Within LC-ωPBE, karrooite (magnesium dititanate) (#63) (with r2SCAN cell and atomic positions) is found to have a calculated direct gap Eg^dir of 9.93 eV. Experimentally, it has a band gap of 3.4 eV (pseudobrookite).

zircon-type yttrium phosphate was studied in PBE0, where its top Γ-point phonon frequency ν_max with the long-range dipole-dipole (LO-TO) correction equals 1203 cm-1.

orthorhombic potassium cyanide (#59) was studied in PBE0, where its rigidity modulus μ of the isotropic aggregate equals 5.86 GPa, its isotropic modulus of elasticity E equals 15.7 GPa and its isotropic Poisson's ratio equals 0.335.

Within r2SCAN, cubic barium stannate (r2SCAN-D4 optimized structure) (remark: of the electrons alone, at long wavelengths) is found to have a refractive index of 2.08 and a birefringence Δn of 0.000. Measurements on it find a refractive index of 2.35 (cubic perovskite, single crystal, at 355 nm).